ZrSnS4 in P2/m, sheet, 2 layers by HSE06 hybrid DFT -> theoretical minimum direct band gap 1.788 eV
TiSnSe4, Sb substituting for Sn in a sheet, 16.7% Sb by r2SCAN meta-GGA -> density of states within about 0.4 eV of the Fermi energy 0.207 states/eV per atom
monoclinic LaLuY2N3F3 in Pm, monoclinic by DFT (PBE) (remark: doubtful: the cell and its end members may not have kept one structure) -> E_mix (ref. La2Y2N3F3 and Lu2Y2N3F3, both Pm) 14.97 meV atom⁻¹
Al3BN4 in P-43m by DFT-LDA -> ω_max(Γ) of the simulation cell 775.1 1/cm, E_mix (ref. BN and AlN, both F-43m) 217.0 meV atom⁻¹
tetragonal HfZrTiSiO8 in I-4m2, tetragonal by HSE03 (remark: doubtful: it includes the strain energy of another functional's geometry) -> E_mix (ref. Zr2TiSiO8 and Hf2TiSiO8, both I-4m2) -1.873 meV atom⁻¹
orthorhombic TaW(010) slab in Cmmm, orthorhombic, 13.8 Å film by PET-OMAD-S (machine-learned potential) -> surface energy σ 2.97 J/m^2
NbAs in I41md, (110) surface, 6.1 Å film by DFT (PBE) (remark: doubtful: it includes the strain energy of another functional's geometry) -> surface energy σ 1.78 J/m^2
orthorhombic Ca2CdGe in Fmmm, orthorhombic, Hf on the Ca site (Hf_Ca) (14-fold site), 25% Hf by DFT (PBEsol) (remark: doubtful: the average over energy may be far from the value at the Fermi level itself, and can even change the other way) -> density of states within about 0.4 eV of the Fermi energy 0.477 states/eV per atom